the gas-phase reaction Ti(NH2)2(NMe2)2 → Ti(NH2)2(NMe2) + NMe2 by a collision-limit estimate on CCSD(T)//PBE0-D3(BJ) (remark: not checked against measurements) -> log10 of an upper bound on the high-pressure rate constant in s⁻¹ (200 °C) -17.2, log10 of an upper bound on the high-pressure rate constant in s⁻¹ (300 °C) -10.8, log10 of an upper bound on the high-pressure rate constant in s⁻¹ (400 °C) -6.2
the reactant complex of the gas-phase oxidative addition Ir(Me-amd)(CO) + HCl → IrH(Me-amd)Cl(CO), singlet; Me-amd: N,N'-dimethylacetamidinate by ωB97X-D3(BJ) -> entropy at 298 K and 1 bar relative to the separated reactants -137.9 J/(mol K), total Hirshfeld charge on the first reactant's atoms -0.22 e
amorphous InGaZnO4 surface at a coverage of 6.9 OH per nm², Cl atom (in Cl4Si2; bonded to Si; one of 4 alike) of the adsorbed product of the step O-H* + O-Si(SiCl3)Cl2* → (O)2Si(SiCl3)Cl* + HCl (earlier: Si2Cl6 binds at O-H and loses Cl as HCl; SiCl3 = trichlorosilyl), coverage 0.86 × 10¹⁴ cm⁻² by HSE06 ΔSCF on r2SCAN+rVV10 geometries (remark: its lab check passed, but had no case like this; one small patch, and a learned potential made the glass; the surface is metastable, as it has a lower form; the product may have lower forms) -> core-level Cl 2p3/2 binding energy (from the vacuum level of the adsorbate-free surface, calibrated to one measured line) 205.28 eV
cleavage of a bond to H in BH2N(C(CH3)(NCH3))(CH3)* forming BHN(C(CH3)(NCH3))(CH3)* and H* on cobalt (0001) by optB88-vdW//rev-vdW-DF2 (remark: the same calculation in rev-vdW-DF2 missed its lab check) -> activation barrier from the adsorbed reactant 0.38 eV, energy of the transition state relative to the gas-phase reactant -1.95 eV
CHNH2* dissociation to CHNH* + H* on Ni-terminated δ-Ni2Si(100) (cell axes ordered b < a < c) by rev-vdW-DF2 (remark: this method missed its lab check) -> activation barrier from the adsorbed reactant 0.85 eV
a-HfO2 with a surface OH coverage of 6.7 per nm², reaction HfCp2Cl2 → HfC10H10Cl* + Cl* (HfCp2Cl2 = dichlorobis(cyclopentadienyl)hafnium), 1.19 nm² periodic slab model by r2SCAN+rVV10 (remark: one patch of a glass that a learned potential made; the saddle covers only part of the step) -> Bader charge of the reacting O atom at the transition state -1.28 e, Bader charge of the reacting Cl atom at the transition state -0.70 e
Si(100)-2×1 saturated with one NH2 and one H per dimer (NH2 groups aligned on one side of the row), band of the Si-N stretch of NH2 bonded to Si (mixed with the motion of the slab's own bonds; 3 modes per cell) at the reacting site before the step N-H* + MoO2Cl2 → N-MoO2Cl* + HCl, slab model with a cell area of 1.2 nm² by r2SCAN+rVV10 -> harmonic wavenumber of the band's lowest mode 797 cm-1, harmonic wavenumber of the band's highest mode 814 cm-1
amorphous In-Ga-Zn-O (In:Ga:Zn = 4:1:1), O atom (bonded to 3 In and 1 Ga; 2.84 Å from the defect) at interstitial H (charge -1; as H on metal; nearest metals In at 1.7 Å, In at 2.1 Å, In at 3.1 Å, Ga at 3.2 Å and Ga at 3.4 Å) by DFT-r2SCAN (remark: such values missed their lab check; a learned potential made the glass; usually not the lowest form at this charge) -> quadrupole coupling C_Q of ¹⁷O -2.46 MHz, field-gradient asymmetry η 0.87
the reaction SiF2CH3* → SiFCH3* + F* on Ru/Si-terminated CsCl-type RuSi(110) by rev-vdW-DF2 (remark: not checked against measurements) -> reaction energy (each species adsorbed separately) 0.55 eV
Sc/H co-substituted polar orthorhombic HfO2, Sc at 3.12% of the cation sublattice and H at 1.56% of the anion sublattice, fully relaxed Hf31ScO63H supercell, one special quasi-random structure by DFT-r2SCAN (remark: not checked against measurements) -> Hill bulk modulus 220 GPa, Hill shear modulus 116 GPa
sinoite (disilicon dinitride oxide), Cu-on-Si substitution, charge +1, spin 2, about C1 symmetry, nucleus: N with 2 Si at 1.74 to 1.75 Å and 1 Cu at 1.97 Å, 1.97 Å from the atom with the most spin by r2SCAN on HSE06 geometries -> quadrupole coupling eQVzz/h of ¹⁴N 3.67 MHz, net spin on the atom (in its Voronoi cell) 0.839 electrons
amorphous MoO3 with 4.1 OH per nm² (a model of molybdenum's native oxide), reaction O-H* + MoCl5 → O-MoCl4* + HCl at a full inhibitor layer of aniline (bound by aniline + OH* → C6H6N* + H2O; 2.7 per nm²), 1.46 nm² cell, gas at 10 Pa by transition-state theory on rev-vdW-DF2//r2SCAN+rVV10 (remark: not checked against measurements; a higher saddle may lie on the way; a structure isn't fully relaxed; from a constrained structure, not a true saddle; one patch of a glass that a learned potential made; with estimated vibrations) -> log10 of the net rate per site in s⁻¹, ignoring competing reactions (250 °C) 2.6, log10 of the net rate per site in s⁻¹, ignoring competing reactions (400 °C) 1.9, log10 of the net rate per site in s⁻¹, ignoring competing reactions (550 °C) 1.5
bilayer of α-In2Se3-type Ga2S3 (fourfold side down) with its upper layer shifted 7/12 of the cell's long diagonal from AbBcA AbBcA stacking, sites lettered from the bottom, anions in capitals, AbBcA BcCaB is at 1/3 by r2SCAN+rVV10 (remark: not checked against measurements) -> energy relative to AbBcA BcCaB stacking 8.22 meV per unit cell, interlayer spacing between the facing atomic planes 3.232 Å, electrostatic potential step (vacuum above minus below) -3155.7 mV
gas-phase reaction Zr(NMe2)3(OtBu) → Zr(NMe2)3(OH) + Me2C=CH2 by transition-state theory on PBE0-D3(BJ) (remark: not checked against measurements) -> log10 of the high-pressure rate constant in s⁻¹ (200 °C) -14.2, log10 of the high-pressure rate constant in s⁻¹ (300 °C) -9.3, log10 of the high-pressure rate constant in s⁻¹ (400 °C) -5.8
reaction Ta(N(CH3)2)* + H* → Ta* + HN(CH3)2* on Si-terminated TaSi2(10-12) by r2SCAN+rVV10//rev-vdW-DF2 (remark: this method puts whole depositions too far uphill) -> reaction energy (each species adsorbed separately) 1.21 eV
Mg/O co-substituted zinc-blende Al0.75Sc0.25N with cation-site Mg and anion-site O fractions of 4.17% and 4.17% respectively, fully relaxed Al34Sc12Mg2N46O2 supercell, one special quasi-random structure by r2SCAN+rVV10 -> effective coordination number of Al 4.0, mean bond length of Al 1.906 Å, effective coordination number of Sc 4.0, mean bond length of Sc 2.061 Å, effective coordination number of Mg 4.0, mean bond length of Mg 2.038 Å
gas-phase dissociative ionization e⁻ + GeH3(NMe2) → GeH2(NMe2) + H⁺ + 2 e⁻ by r2SCAN-D4//ωB97X-D3(BJ) (remark: not checked against measurements) -> thermochemical threshold energy at 0 K 16.78 eV
polar o-HfO2 with 6.25% of the cations replaced by Gd and 1.56% of the O sites left vacant as compensation, film orientation (001), biaxial strain 0%, alloy model: one Hf30Gd2O63 SQS, domain state: single, tensor axes: 1 = long axis, 3 = P direction from the fluorite reference by DFT (LDA) (remark: not checked against measurements) -> elastic constant C44 90 GPa, elastic constant C55 88 GPa, elastic constant C66 126 GPa
O_i defect in amorphous In-Zn oxide, cation ratio In:Zn = 1:3, at a site where it rests at charge 0 as a peroxide ion, with O bonded to Zn at 2.06 Å, Zn at 2.06 Å, In at 2.40 Å, and O bonded to Zn at 1.96 Å, Zn at 2.16 Å, Zn at 2.24 Å, Fermi level at the conduction band minimum, against ½O2 by HSE06 (relaxed in HSE06) (remark: a learned potential made the glass; not checked against measurements, and a related check on crystals missed; one site in one model; a lower form of another sort isn't counted) -> formation energy (charge -1) 1.07 eV
InAs (F-43m) with Te on 6.25% of the As sites (1.1×10²¹ cm⁻³), periodic array of neutral dopants, at the undoped r2SCAN+rVV10 lattice, no spin-orbit coupling by HSE06 on r2SCAN geometries (remark: this method missed its lab check) -> calculated change in the band gap on doping (between the host-like band edges) 0.034 eV
β-silicon nitride, Cr-on-Si substitution, spin magnetic moments of 1 and 2 μB in charge states +1 and 0, respectively by DFT-r2SCAN (remark: such values missed their lab check) -> effective phonon energy (charge +1, along the +1/0 configuration coordinate) 70 meV, relaxation energy (charge 0, from the geometry of charge +1) 0.61 eV, Huang Rhys factor (charge 0, from the geometry of charge +1) 7.1, effective phonon energy (charge 0, along the +1/0 configuration coordinate) 73 meV, emission width at 0 K (electron capture at charge +1) 0.57 eV
CH3OH(a) → CH3(a) + OH(a) on the rhodium (111) surface by harmonic transition-state theory on r2SCAN+rVV10//rev-vdW-DF2 (remark: the same calculation in rev-vdW-DF2 missed its lab check on barriers; the slab's lower magnetic state isn't used) -> log10 of the forward rate constant in s⁻¹ (200 °C) -6.7, log10 of the forward rate constant in s⁻¹ (300 °C) -3.3, log10 of the forward rate constant in s⁻¹ (400 °C) -0.9, log10 of the backward rate constant in s⁻¹ (300 °C, per site at unit coverages) -7.6, log10 of the reaction probability per collision from the gas (300 °C) -12.5
Cu interstitial in a-MgSiO3, for q = 0, averaged over cells with only the lowest-energy site of each counted by PBEsol on r2SCAN geometries (remark: not checked against measurements; a learned potential made the glass; the glass settled further in some cells) -> solution energy (against bulk Cu) 2.77 eV, solution energy (against a free Cu atom) -1.30 eV
amorphous In-Ga-Zn-O (In:Ga:Zn = 4:2:3), Zn atom (bonded to 4 O; 3.91 Å from the defect) at interstitial H (charge +1; as a hydroxyl; nearest metals Zn at 2.3 Å, Zn at 2.4 Å, Zn at 2.4 Å, In at 2.5 Å and Ga at 3.0 Å) by DFT-r2SCAN (remark: not checked against measurements; a learned potential made the glass; without the cell's charged background, about 0.2 eV higher per unit of positive charge; with the core hole its sign may differ) -> initial-state Zn 1s binding-energy shift (relative to its element's mean in the defect-free film) 0.33 eV, initial-state Zn 1s binding-energy shift (relative to the same atom without the defect) 0.02 eV